{"compound": "chalcopyrite As2BeSi", "system": "temperature: 1000, phases: crystal", "method": "DFT-r2SCAN", "V_cryst (AIMD, 1000 K) [Å^3/atom]": 19.42}